Calculated properties

Calculations on a 2D sheet of In$_{3}$Se$_{4}$ (space group R-3m) (1L nanosheet) with HISS yield a calculated band gap of 0.00 eV. In experiments on In3Se4 (phase not stated), the optical gap is 0.55 eV (approximate, self-doped n-type). With BLYP, we obtain for Ni$_{4}$CoAu$_{2}$In$_{3}$ (space group Pm) a calculated band gap of 0.00 eV. Calculations on the (001) face of ZrIrGa$_{2}$ (space group Cmcm) (film thickness 12.8 Å) with HSE06 yield a calculated band gap of 0.00 eV. Calculations on a (010) film of TiRh2 (about 12 Å thick, with Ta for the outermost Ti) with v2-sregTM yield a calculated band gap of 0.00 eV. With mBEEF, we obtain for a (110) film of Sr4Mg3Zn2 (about 8 Å thick (on the ordered crystal's own axes)) a calculated band gap of 0.00 eV. With rVV10, we obtain for a 2D sheet of SbAsTe$_{3}$ (space group Pnma) (1L nanosheet) a calculated band gap of 0.74 eV. With r²SCAN+SOC, we obtain for the (001) face of MgPd$_{2}$ (space group Pnma) (film thickness 4.1 Å) a calculated band gap of 0.00 eV. Calculations on the (100) face of HfZrNb$_{2}$Si$_{2}$ (space group I4mm) (film thickness 5.7 Å) with rev-vdW-DF2 yield a calculated band gap of 0.00 eV. Calculations on the (001) face of BaCaPt (space group P4/nmm) (film thickness 16.1 Å) with BEEF-vdW yield a calculated band gap of 0.00 eV. Calculations on the (100) face of HfZr$_{2}$Ga$_{2}$ (space group P4/mbm) (film thickness 7.2 Å) with HSE06 yield a calculated band gap of 0.00 eV. Calculations on a 2D sheet of LaAuSTe (space group R-3m) (2-layer slab) with HSE06+D3(BJ) (remark: doubtful) yield a calculated band gap of 0.33 eV. With HSE06, we obtain for Sr$_{2}$Pd$_{4}$As$_{3}$ (space group I-4m2) a calculated band gap of 0.00 eV. Calculations on the (100) face of HfSbTe (space group Immm) (film thickness 3.8 Å) with HSE06 yield a calculated band gap of 0.70 eV. Calculations on the (010) surface of LiO3 (space group Imm2) (7.5 Å film) with HSE06 yield a calculated band gap of 0.00 eV. With HSE06, we obtain for Hf$_{4}$ZrC$_{2}$N$_{3}$ (space group I4mm) a calculated band gap of 0.00 eV. Calculations on the (110) face of Sc$_{5}$IrIn$_{4}$ (space group P4/mmm) (film thickness 6.7 Å) with r²SCAN yield a calculated band gap of 0.00 eV. With HSE06, we obtain for the (110) face of Ca$_{4}$O$_{3}$F$_{2}$ (space group C2/m) (film thickness 12.6 Å) a calculated band gap of 3.40 eV. Calculations on the (10-10) face of Ba$_{2}$LaAg$_{6}$ (space group P6/mmm) (film thickness 14.4 Å) with HSE06 yield a calculated band gap of 0.00 eV. With HSE06, we obtain for the (110) surface of Hf4TiN5 (space group I4/m) (10.0 Å film) a calculated band gap of 0.00 eV. With HSE12, we obtain for the (10-10) surface of Pb4S2SeTe (space group R-3m) (6.2 Å film) a calculated band gap of 0.94 eV. Calculations on NbCoGe (space group Pnma) with vdW-DF3-opt1 yield a calculated band gap of 0.00 eV. With rVV10, we obtain for NbPtS$_{2}$Se$_{2}$ (space group Pm) a calculated band gap of 0.00 eV. With MS1, we obtain for Zn$_{2}$GeSiAs$_{4}$ (space group I-4) a calculated band gap of 0.96 eV. Calculations on the (11-20) face of SrZn$_{2}$In (space group R3m) (film thickness 8.8 Å) with HSE06 yield a calculated band gap of 0.00 eV. Calculations on the (11-20) face of MgAcReO$_{6}$ (space group P312) (film thickness 10.5 Å) with HSEsol yield a calculated band gap of 2.00 eV. Calculations on the (11-20) face of Fe$_{2}$Co$_{2}$Ni (space group R3m) (film thickness 3.7 Å) with HSE06 yield a calculated band gap of 0.00 eV. With rSCAN, we obtain for Ta$_{3}$Ru$_{4}$Al (space group P4/mmm) a calculated band gap of 0.00 eV. With HSE06, we obtain for Cs$_{4}$Se$_{2}$TeS$_{3}$ (space group P1) a calculated band gap of 1.84 eV. With HISS, we obtain for the (11-20) face of Co$_{3}$NiCu$_{2}$ (space group P-6m2) (film thickness 6.2 Å) a calculated band gap of 0.00 eV. Calculations on Cu2GaBSe2S2 (space group Ama2) with r²SCAN yield a calculated band gap of 0.00 eV. With rVV10, we obtain for a 2D sheet of Al$_{2}$Se$_{5}$ (space group C2/m) (4-layer slab) a calculated band gap of 1.18 eV. Calculations on the (001) face of CaPd$_{4}$P$_{2}$ (space group P4$_{2}$/mnm) (film thickness 5.5 Å) with r²SCAN+D3(BJ) yield a calculated band gap of 0.00 eV.